Task: estimate the HSE06 result for Te replacing Cl in triclinic LuWO4Cl in P-1, no. 2 (1/4 substitution).
Answer: calculated HOMO-LUMO gap 1.757 eV, total magnetization of the cell 1 Bohr magnetons and maximum local spin moment 0.600 Bohr magnetons

Task: estimate the HSEsol result for a slab cut parallel to the (110) plane of Hf2RhZn (~9 Å thick, outermost Rh replaced by Ir).
Answer: electron work function 4.33 eV

Task: estimate the MACE-MPA-0 (machine-learned potential) result for a neutral Al vacancy (site 2 of 3) in FeIr4Al3 in P4/mmm (32-atom cell, from the pure elements).
Answer: formation enthalpy 3.08 eV

Task: estimate the GW (G₀W₀@PBE) result for the monoclinic ordered GeSe0.5Te0.5 (010) surface in Cm, no. 8 (4.0 Å thick film).
Answer: calculated band gap 1.73 eV

Task: estimate the r²SCAN result for neutral In on the Ga site (site 3 of 3) in trigonal In3Ga3AsSb5 in P3m1, no. 156 (pure-element reservoirs, 36-atom supercell).
Answer: formation enthalpy -0.37 eV

Q: What does WC give for the trigonal Pb2CdSeTe2 (11-20) surface in P3m1, no. 156 (6.6 Å thick film)?
A: The calculated minimum direct band gap is 0.751 eV.

Q: What does r²SCAN give for neutral Rh on the Au site (next to 6 Rh and 8 Zn) in trigonal Rh2Au3Zn4 in P-3m1, no. 164 (36-atom supercell)?
A: The mean outward NN displacement Δr around the defect is -0.031 angstrom and the max. displacement of host atoms is 0.108 angstrom.

Task: estimate the vdW-DF-C09 result for Au substituting for Bi in Pd3Bi3Sb in R-3 (1 in 12).
Answer: density of states within about 0.4 eV of the Fermi energy 0.455 states/eV per atom

Task: estimate the r²SCAN result for Mg replacing Sc (11-fold site) in trigonal Sc6WSb2 in P31m, no. 157 (1/18 substitution) (remark: doubtful).
Answer: ΔE_sub 1.03 eV

Q: What does r2SCAN+rVV10 give for the Heusler ScPd2Pb (110) surface (7.0 Å thick film)?
A: The electron work function is 4.18 eV.

Task: estimate the r²SCAN result for the tetragonal HfPdNi (110) surface in I4mm, no. 107 (6.9 Å thick film).
Answer: surface energy 1.72 J m⁻²

Task: estimate the LDA result for the (11-20) surface of Y2TeS in P63/mmc (10.0 Å film).
Answer: density of states within about 0.2 eV of the Fermi energy 0.648 states/eV per atom

Q: What does PBEsol give for Hf replacing Zr in tetragonal ZrMoAl6 in P4/mmm, no. 123 (1/4 substitution)?
A: The ΔE_sub is 0.31 eV.

Task: estimate the HSE06 result for the (11-20) surface of YScAu2Ga2 in P-3m1 (6.6 Å film).
Answer: electron work function 4.35 eV

Task: estimate the OFR2 result for the monoclinic CaAg3Ga3 (010) surface in P21/m, no. 11 (8.7 Å thick film) (remark: doubtful: it includes the strain energy of another functional's geometry).
Answer: surface energy 0.85 J m⁻²

Q: What does PBEsol give for Ti substituting for V in VMo3 in Fm-3m (1 in 8)?
A: The density of states within about 0.4 eV of the Fermi energy is 0.567 states/eV per atom.